formula & space group & case & functional & remark & result \\
\hline
monoclinic KLi$_{2}$(OH)$_{3}$ & P2$_{1}$/m & - & r2SCAN+rVV10 & without LO-TO splitting & highest zone-center phonon 3736 cm-1 \\
Rh3PrB2 & #191 & - & DFT-r2SCAN & - & resistivity at 300 K 36.0 μΩ cm \\
tetragonal BaGaAlS$_{4}$ & P4/nbm & mobile holes (h⁺) & r2SCAN+SOC & - & Seebeck coefficient at 300 K (doping 1e+18 per cm³) 577 μV/K; Seebeck coefficient at 300 K (doping 1e+19 per cm³) 383 μV/K; Seebeck coefficient at 300 K (doping 1e+20 per cm³) 211 μV/K; Seebeck coefficient at 300 K (doping 1e+21 per cm³) 72 μV/K \\
tetragonal Ba$_{2}$CuScO$_{4}$ & P4/mmm & - & DFT-r2SCAN & - & mean phonon frequency (Ba) 101 cm-1; mean phonon frequency (Cu) 181 cm-1; mean phonon frequency (Sc) 291 cm-1; mean phonon frequency (O) 358 cm-1 \\
monoclinic Sr$_{5}$As$_{2}$P$_{6}$ & C2/m & - & r2SCAN+SOC & The undoped crystal's own electrons and holes change the coefficient by 10 μV/K or more up to 10¹⁸ per cm³ at 900 K, and the second set's often at heavier doping and lower temperature too. Those values hang on the gap, and on giving electrons and holes the same relaxation time. r2SCAN usually makes a gap too narrow. HSE06 gives these bands a gap of 1.70 eV & undoped Seebeck coefficient (best conducting, 900 K) -301 μV/K; undoped Seebeck coefficient (second, 900 K) -378 μV/K; undoped Seebeck coefficient (third, 900 K) -199 μV/K \\
YRhTe & F-43m & electrons & r2SCAN+SOC & The undoped crystal's own electrons and holes change the coefficient by 10 μV/K or more up to 10¹⁸ per cm³ at 600 K and up to 10¹⁹ at 900 K, and the second set's often at heavier doping and lower temperature too. Those values hang on the gap, and on giving electrons and holes the same relaxation time. r2SCAN usually makes a gap too narrow. HSE06 gives these bands a gap of 0.79 eV & highest power factor over relaxation time (300 K) 18 ×10¹⁰ W/(m K² s); highest power factor over relaxation time (600 K) 49 ×10¹⁰ W/(m K² s); highest power factor over relaxation time (900 K) 86 ×10¹⁰ W/(m K² s) \\
monoclinic YOF & P2$_{1}$/c & - & DFT-r2SCAN & - & mean on site force constant (Y) 266 N/m; mean on site force constant (O) 192 N/m; mean on site force constant (F) 87 N/m \\
orthorhombic AgScTiS$_{4}$ & Imma & - & DFT-HSE06 & - & electronic permittivity 8.92; refractive index 2.99; birefringence 0.205; reflectance below the gap 0.248; electronic polarisability 25.0 Å³ per formula unit \\
tetragonal FeTiTaO$_{6}$ & P4$_{2}$nm & - & r2SCAN+U & - & highest phonon frequency 841 cm-1; mean phonon frequency 372 cm-1; Debye temperature of the mean phonon frequency 713 K; widest phonon gap 34 cm-1; zero point energy 69.1 meV/atom; isochoric specific heat at 298 K 0.444 J/(g K) \\
trigonal Pb$_{3}$Ga$_{3}$Ge$_{2}$SbO$_{14}$ & P321 & CB electrons & HSE06+SOC & - & Seebeck coefficient at 900 K (doping 1e+18 per cm³) -561 μV/K; Seebeck coefficient at 900 K (doping 1e+19 per cm³) -364 μV/K; Seebeck coefficient at 900 K (doping 1e+20 per cm³) -178 μV/K \\
triclinic MgMn$_{2}$GaO$_{6}$ & P1 & - & r2SCAN+U & - & vibrational free energy (50 K) 73 meV/atom; vibrational free energy (100 K) 72 meV/atom; vibrational free energy (200 K) 66 meV/atom; vibrational free energy (298 K) 54 meV/atom; vibrational free energy (600 K) -19 meV/atom; vibrational free energy (1000 K) -171 meV/atom \\
Sc6Ru7Al16 & Fm-3m & - & DFT-r2SCAN & - & vibrational free energy (50 K) 44 meV/atom; vibrational free energy (100 K) 42 meV/atom; vibrational free energy (200 K) 29 meV/atom; vibrational free energy (298 K) 8 meV/atom; vibrational free energy (600 K) -100 meV/atom; vibrational free energy (1000 K) -302 meV/atom \\